DFT results

Ga3Al3Sb3BiAs2 [Cm, monoclinic] | hybrid DFT (HSE06) (remark: doubtful: it includes the strain energy of another functional's geometry) | alloy formation enthalpy from the R3m parent compounds GaAlSbBi and GaAlSbAs: -1.288 meV per atom
ordered Ga1.5Al1.5Sb1.5As0.5Bi [Cm, monoclinic] | r²SCAN+D3(BJ) (remark: doubtful: it includes the strain energy of another functional's geometry) | alloy formation enthalpy from the R3m parent compounds GaAlSbBi and GaAlSbAs: -2.327 meV per atom